(101)-oriented α-cristobalite SiO2 with surface concentrations of 2.4 × 10¹⁴ OSi(CH3)3/cm² and 2.4 × 10¹⁴ OH/cm², C atom (in C5H5F3O2; bonded to 3 F and C) of reacted trifluoroacetylacetone (enol) (turned into C6H8F3O2 (with CH3 from the slab, on Si)), adsorption density 0.61 nm⁻² by r2SCAN ΔSCF on r2SCAN+rVV10 geometries (remark: its lab check passed, but had no case like this; one of several forms of this termination; other products may be lower) => BE(C 1s) relative to E_vac of the surface prior to adsorption (single-line experimental calibration) 296.68 eV
second transition state of OH⁻-induced Si-Si bond cleavage in the Si cluster model SiH2(SiH3)-SiH3 in aqueous solution, 1 further explicit water, etchant at 1 mol/L, associative path; at this point: Si-Si breaks by B3LYP-D4/C-PCM => interatomic distance r(Si-Si) for the bond to the departing group 2.889 Å, imaginary frequency magnitude 159 1/cm